Simulation summary

Task: estimate the r2SCAN result for Hf3Ti3In2 (C222) (remark: doubtful: the average over energy may be far from the value at the Fermi level itself, and can even change the other way).
Answer: electronic density of states near the Fermi level (within about 0.4 eV) 0.902 states/eV per atom

Q: What does PET-MAD-S 1.6 (machine-learned potential) give for Tl<sub>2</sub>AsF<sub>5</sub> (I4mm)?
A: The V/N is 19.0 Å³ per atom.

Q: What does optB88-vdW give for LaBrI<sub>2</sub> (Cmcm)?
A: The E<sub>form</sub> is -2.15 eV atom⁻¹.

Q: What does PBEsol give for insoluble anhydrite (CaSO<sub>4</sub>) (uniaxial strain ε = +1.6% along [100])?
A: The energy difference ΔE with respect to the unstrained lattice is 1.084 meV atom⁻¹ and the σ (uniaxial, tension positive) is 1.665 GPa.

Q: What does r2SCAN give for Al<sub>8</sub>CoFeHf<sub>2</sub> (I4/mmm) (remark: without LO-TO splitting)?
A: The ω<sub>max</sub>(Γ) is 432 cm⁻¹.

Q: What does PET-OMat-S (machine-learned potential) give for CdB<sub>2</sub>PbO<sub>6</sub> (R-3) (under biaxial strain of +2.4% in the (10-10) plane)?
A: The V/N is 12.2 Å³ per atom.

Q: What does GW (G0W0@r²SCAN) give for CaKI<sub>2</sub>Br (P1)?
A: The computed minimum vertical band gap is 6.488 eV.

Task: estimate the PBEsol result for W5Au (Cmmm) (remark: without LO-TO splitting).
Answer: ω<sub>max</sub>(Γ) 205 cm⁻¹

Task: estimate the r2SCAN result for Bi<sub>2</sub>Sn<sub>2</sub>STe<sub>4</sub> (R3m) (remark: doubtful: it includes the strain energy of another functional's geometry).
Answer: E<sub>form</sub> -0.26 eV atom⁻¹

Q: What does r²SCAN0 give for Au2ZnSiS4 (Pmn21)?
A: The computed E<sub>gap</sub> is 3.43 eV.

Task: estimate the r²SCAN+rVV10 result for GeAl2ZrO6 (P-3m1).
Answer: E<sub>form</sub> -2.69 eV atom⁻¹

Q: What does DD-r²SCANH give for Cd<sub>2</sub>MgS<sub>3</sub> (Immm) ([010], [001] shear strain component = +4.5%)?
A: The computed E<sub>gap</sub> is 1.88 eV.